Ni3Pt2Co2 in R3m / r²SCAN / heat of formation: 0.0 eV/atom
Mn4YSi2 in Cmmm, neutral Si on the Mn site (Si_Mn) (6-fold site), 28-atom supercell / r²SCAN (remark: doubtful) / spin polarisation near the Fermi level: -13.23 % / max. atomic spin moment m_s: 2.835 μB
ordered W0.5Mo0.5S1.5Se0.5 in P-1 / rVV10 (remark: doubtful: it relaxed to a cell whose proportions differ from the given one's by over 8%) / calculated max. energy gap near E_F: 0.766 eV / calculated occupied-unoccupied gap: 0.766 eV
ordered In0.5Ga0.5N in Amm2, neutral In on the Ga site (In_Ga) (site 1 of 2), vs. pure elements, 32 atoms/cell / r²SCAN / defect formation enthalpy ΔH_f: 1.1 eV
Zr3Hf2BN4 in C2/m / PET-MAD-S 1.6 (machine-learned potential) / shear modulus (VRH average): 152.8 GPa / Hill Young's modulus E_H: 369.6 GPa / highest Γ-point phonon frequency of the simulation cell: 639.3 1/cm / alloy formation enthalpy from the I4/m parent compounds Hf5BN4 and Zr5BN4: -9.425 meV per atom / Hill-averaged Poisson ratio: 0.210 / longitudinal wave speed c_L in a polycrystal: 6.687 km s⁻¹
HgLi2Br4 in I-42m, neutral Hg on the Li site (Hg_Li), 35-atom supercell / r²SCAN / average displacement of first-nearest-neighbor atoms away from the defect site: 0.394 Å / largest atomic shift in the host crystal: 0.412 Å
ZnK3F6 in I4/m, Cs-for-K substitution (Cs_K) (8-fold site), 1-in-9 replacement / r²SCAN / N(E) within ~0.4 eV of E_F: 0.574 states/eV per atom
Sn4AgAuNi2 in C2/m, neutral Sn vacancy (V_Sn) (next to 1 Ag, 2 Au and 3 Ni), 32-atom supercell / r²SCAN / N(E) within ~0.4 eV of E_F: 0.488 states/eV per atom
Ga2GeTe in I-42d, (110) slab, slab thickness = 4.2 Å / r²SCAN / γ_surf: 0.5 J/m²
Bi2NiF8 in C2/m, sheet, 2-layer slab / HISS (remark: not the ground state) / conduction band minimum below the vacuum level: 3.5 eV
TlNaRb2F6 in Fm-3m, Sn-for-Tl substitution (Sn_Tl), 1-in-4 replacement / optB88-vdW (remark: doubtful: it includes the strain energy of another functional's geometry) / ΔE_sub: -1.8 eV
NbCoSi in F-43m / HSE / mean atomic volume: 14 Å^3/atom
beta-silver tetraiodomercurate, neutral I vacancy (V_I), vs. pure elements, 35 atoms/cell / GGA-PBEsol / defect formation enthalpy ΔH_f: 2.1 eV
LiH3O2 in C2/m, neutral H vacancy (V_H) (site 2 of 2), 48-atom supercell / HSE06+D3 (remark: doubtful: two programs disagree under rVV10) / max. atomic spin moment m_s: 0.599 μB
Cu2Nb in P6/mmm, Hf-for-Nb substitution (Hf_Nb), 1-in-12 replacement / r²SCAN (remark: doubtful) / N(E) within ~0.4 eV of E_F: 0.292 states/eV per atom
FeEuO3 in Pnma, (100) slab, slab thickness = 5.3 Å / HSE (remark: not the ground state; doubtful: it includes the strain energy of another functional's geometry) / γ_surf: 0.8 J/m²
Mo2C (dimolybdenum carbide) in Pnnm, (010) slab, slab thickness = 7.8 Å / HISS+SOC / N(E) within ~0.2 eV of E_F: 0.584 states/eV per atom
ScPd2AgGa2 in P-3m1 / r²SCAN / unit cell dimension a: 4.398 Å / c-axis length: 5.859 Å / crystallographic density D_x: 8.546 g/cm3 / mean nearest-neighbour (NN) spacing: 2.663 Å / minimum atomic pair distance r_min: 2.539 Å
CsRbCdHgSb2 in P3m1, In substituting for Hg, 1 in 4 / LDA (remark: doubtful) / net magnetic moment of the simulation cell (spin only): 0.004 μB / max. atomic spin moment m_s: 0.000 μB
Sn2Ge3S2Se3 in Cm, Pb substituting for Ge (site 1 of 3), 1 in 9 / GGA-PBEsol / unit cell dimension a: 7.045 Å / length of lattice vector b: 3.984 Å / c-axis length: 16.52 Å / average nearest-neighbor distance at the 6-coordinate dopant site: 2.945 Å / ΔV_atom/V_atom: 2.229 %
Ga9In14AlSe24 in P31m / SG4 / calculated max. energy gap near E_F: 0.450 eV / calculated occupied-unoccupied gap: 0.450 eV
AlCsSe2 in C2/c, (001) slab, slab thickness = 16.6 Å / MACE-MPA-0 (machine-learned potential) / γ_surf: 0.4 J/m²
B2PSb in R3m, As-for-P substitution (As_P) (site 2 of 2), 1-in-18 replacement / GGA-PBEsol (remark: doubtful: the cell isn't fully relaxed) / ΔE_sub: 0.4 eV
NbS2 (niobium disulfide) in R-3m, sheet, 2-layer slab / r2SCAN+D3(BJ) / cleaving energy: 0.5 J/m²